DFT results

- rhombohedral TlBiF4 (R-3m, #166): r²SCAN+rVV10 atomic volume 18 Å3/atom
- hexagonal Nb2BAs (P6_3/mmc, #194): r2SCAN theoretical density 7.57 g/cm³, energy relative to competing phases 21 meV atom⁻¹, Fermi-level density of states 0.29 per eV per atom
- tetragonal TiTc2Si6 (I4/mmm, #139): r2SCAN magnetic moment 0.0 μ_B/atom
- Sr2Zn2SbP3 (Imm2): r2SCAN ΔEf -0.8 eV atom⁻¹
- tetragonal CaZnPF (P4/nmm, #129): HSE06 magnetic moment 0.0 μ_B/atom
- trigonal W3P2Se6F6 (P321, #150), gap: HSE06, wavelength: 589, thickness: 500: r²SCAN with spin-orbit coupling, by independent particles and with the shift to HSE06's gap, at long wavelengths independent-particle refractive index with SOC in the long-wavelength limit 2.61, static birefringence Δn (IPA, with SOC) 0.580
- fluorite-type palladium dihydride: r2SCAN atomic volume 7 Å3/atom
- triclinic Hg3TiMoO2F8 (P1, #1): r2SCAN theoretical density 5.74 g/cm³, energy relative to competing phases 22 meV atom⁻¹, energy of cohesion 4.02 eV atom⁻¹
- Ce2Rh3Ga (R-3m): r2SCAN atomic volume 18 Å3/atom
- orthorhombic magnesium orthostannate (Mg2SnO4) (Pbam, #55): r²SCAN, averaged at 300 K average effective mass of holes 1.889 m₀
- cubic caesium germanium chloride: an independent-particle absorption spectrum (r²SCAN+rVV10, shifted to HSE06's gap) theoretical maximum solar cell efficiency for a film 100 nm thick 21.9 %, birefringence (λ = 589 nm) 0.000, refractive index at a wavelength of 589 nm 2.59, calculated offset of the absorption edge above Eg 0.02 eV
- rhombohedral PtIrTe3 (R-3m, #166): r²SCAN+rVV10 ΔEf -0.3 eV atom⁻¹